{"compound": "low-density amorphous structure of InGaZnO₄ at 5.24 grams per cubic centimetre", "system": "O atom (bonded to 2 Ga and 1 Zn; 3.67 Å from the defect) at interstitial H (charge -1; as H on metal; nearest metals In at 1.7 Å, Ga at 2.7 Å, Zn at 3.0 Å, Zn at 3.3 Å and Ga at 3.5 Å)", "method": "LAK on r²SCAN geometries", "remark": "such values missed their lab check; a learned potential made the glass; usually not the lowest form at this charge", "¹⁷O NMR quadrupolar coupling parameter C_Q [MHz]": 4.62}